surface reaction CH3CHO_ads → CH3CO_ads + H_ads on single-crystal Ru(0001) by harmonic transition-state theory on RPBE//rev-vdW-DF2 -> log10 of the forward rate constant in s⁻¹ (200 °C) 13.0, log10 of the forward rate constant in s⁻¹ (300 °C) 13.1, log10 of the forward rate constant in s⁻¹ (400 °C) 13.1, log10 of the backward rate constant in s⁻¹ (300 °C, per site at unit coverages) 5.1, log10 of the reaction probability per collision from the gas (300 °C) -3.5